{"compound": "CaPd2Au3", "space_group": "P6/mmm", "method": "r2SCAN", "optical dielectric constant (real part, 633 nm)": -5.5, "imaginary part of the dielectric function at 633 nm": 15}
{"compound": "NbS2 (niobium(IV) sulfide)", "space_group": "R3m", "method": "r²SCAN+rVV10", "elastic constant C11 [GPa]": 174, "elastic constant C12 [GPa]": 48.9, "elastic constant C13 [GPa]": 10.7, "elastic constant C33 [GPa]": 49.7, "elastic constant C44 [GPa]": 9.1, "elastic constant C14 [GPa]": -2.1}
{"compound": "C9H11Cu2N15", "space_group": "P-1", "method": "r²SCAN+rVV10", "elastic constant C24 [GPa]": -7.1, "elastic constant C25 [GPa]": -5.1, "elastic constant C26 [GPa]": -0.6, "elastic constant C34 [GPa]": -4.0, "elastic constant C35 [GPa]": -7.6, "elastic constant C36 [GPa]": 3.5}
{"compound": "LaCoAl", "space_group": "C2/m", "method": "r2SCAN", "elastic constant C11 [GPa]": 103, "elastic constant C12 [GPa]": 45.7, "elastic constant C13 [GPa]": 38.9, "elastic constant C22 [GPa]": 139, "elastic constant C23 [GPa]": 34.4, "elastic constant C33 [GPa]": 100}
{"compound": "CsY2InSe4", "space_group": "P-6m2", "method": "r²SCAN+rVV10", "m* of holes parallel to the (001) plane [m0]": 1.4, "m*_h,∥c [m0]": 0.38}
{"compound": "RbYbBr3", "space_group": "Pnma", "method": "r²SCAN+rVV10 shifted to the HSE06 gap", "energy at which direct absorption first reaches 1 per micrometre [eV]": 3.81, "calculated blueshift of the absorption onset from the bandgap [eV]": 0.75, "energy at which direct absorption first reaches 10 per micrometre [eV]": 3.99, "α_direct at λ = 589 nm [per μm]": 0.00, "theoretical maximum power conversion efficiency of a 0.5 μm thick solar cell from direct absorption [%]": 1.7}
{"compound": "CaPd4ZnAl2", "space_group": "R-3m", "method": "r2SCAN", "absorptive part of the interband relative permittivity at 3 eV": 5.8, "absorptive part of the interband relative permittivity at 5 eV": 5.4}
{"compound": "BaMgNiF7", "space_group": "P2_1/c", "method": "r²SCAN+U shifted to the HSE06 gap", "principal refractive index at 589 nm (11° from a)": 1.57, "b-axis refractive index at 589 nm": 1.61, "principal refractive index at 589 nm (axis inclined 15° to c)": 1.67}
{"compound": "Nb6FeCu", "space_group": "I4/mmm", "method": "r²SCAN+SOC", "μ_orb of Fe (spins ∥ c) [μ_B]": 0.050, "μ_orb of Cu (spins ∥ c) [μ_B]": 0.003, "m_orb(Fe) for M ∥ a [μ_B]": 0.052, "m_orb(Cu) for M ∥ a [μ_B]": 0.006}
{"compound": "HfZr4Zn3", "space_group": "P4/mmm", "method": "r2SCAN", "absorptive part of the interband relative permittivity at 0.5 eV": 52, "absorptive part of the interband relative permittivity at 0.75 eV": 45, "absorptive part of the interband relative permittivity at 1 eV": 34, "absorptive part of the interband relative permittivity at 1.25 eV": 25, "absorptive part of the interband relative permittivity at 1.5 eV": 23, "absorptive part of the interband relative permittivity at 2 eV": 25}
{"compound": "KTl3In2Br6", "space_group": "C2/m", "method": "HSE06", "calculated minimum vertical gap between the valence and conduction bands [eV]": 2.61, "calculated band gap including spin-orbit coupling [eV]": 2.46, "calculated minimum vertical band gap in the presence of SOC [eV]": 2.48}
{"compound": "CaMg8Ir4", "space_group": "I4/mmm", "method": "r2SCAN", "average Bader volume per Ca atom [Å^3]": 14.6, "average Bader volume per Mg atom [Å^3]": 7.3, "average Bader volume per Ir atom [Å^3]": 41.1}
{"compound": "LiMg2AlS4", "space_group": "Pmn2_1", "method": "r2SCAN", "electron effective mass along c [m0]": 0.31, "electron effective mass along [100] [m0]": 0.32, "b-axis electron effective mass [m0]": 0.32}
{"compound": "C10H10ClNO3", "space_group": "P2_1", "method": "r²SCAN+rVV10", "cell volume per atom [Å³/atom]": 9.3}
{"compound": "K3TlCl4", "space_group": "I4/mmm", "method": "r²SCAN+rVV10", "distance to the convex hull [meV/atom]": 9, "atomization energy per atom [eV per atom]": 3.31, "calculated density [g cm⁻³]": 3.12, "formation energy per atom including spin-orbit coupling [eV per atom]": -1.989}
{"compound": "AgRu(PO4)2", "space_group": "C2/m", "method": "r2SCAN", "V_zz at the Ag nucleus [×10²¹ V/m²]": -2.85, "η_Q(Ag)": 0.41, "V_zz at the Ru nucleus [×10²¹ V/m²]": -7.30, "η_Q(Ru)": 0.84, "absolute value of eQV_zz/h at the ruthenium nucleus [MHz]": 81.2, "highest nuclear quadrupole resonance frequency of ruthenium [MHz]": 22.1}
{"compound": "KSiF5", "space_group": "Imm2", "method": "r2SCAN", "VB1–VB2 splitting [eV]": 0.44}
{"compound": "ordered Mg0.5Zn0.5Hf2", "space_group": "P4/mmm", "method": "r2SCAN", "mean Bader effective charge Q_B of Mg [e]": 1.23, "mean Bader effective charge Q_B of Zn [e]": -1.17}
{"compound": "NiRh3In4", "space_group": "I4/mmm", "method": "r2SCAN", "remark": "elastically unstable", "calculated density [g cm⁻³]": 10.6}
{"compound": "HfTiCSb", "space_group": "P-6m2", "method": "r2SCAN", "resistivity–mean free path product along the worst axis [×10⁻¹⁶ Ω m²]": 21.3}
{"compound": "Sr2Mg6Si3", "space_group": "P-62m", "method": "r2SCAN", "Sr 4d partial density of states at the Fermi level per eV per Sr atom": 0.52, "Si 3p partial density of states at the Fermi level per eV per Si atom": 0.34}
{"compound": "Mg4Rh2Cu", "space_group": "R-3m", "method": "r2SCAN", "absorptive part of the interband relative permittivity at 3 eV": 7.5, "absorptive part of the interband relative permittivity at 5 eV": 3.4}
{"compound": "RaGdFe2O5", "space_group": "P4/mmm", "method": "r²SCAN+U", "in-plane electron effective mass m*_ab [m0]": 7.6, "electron effective mass along c [m0]": 7.1}
{"compound": "Sc6NS5", "space_group": "C2/m", "method": "r2SCAN", "unscreened Drude plasma energy [eV]": 3.70, "lowest of the three principal unscreened plasma energies [eV]": 3.33, "lowest plasmon excitation energy [eV]": 11.81, "localised surface plasmon Q factor (−ε_1/ε_2) for 633 nm light": 0.78, "opaque-surface solar absorptance α_sol [%]": 45, "visible light transmittance of a 10 nm film [%]": 68}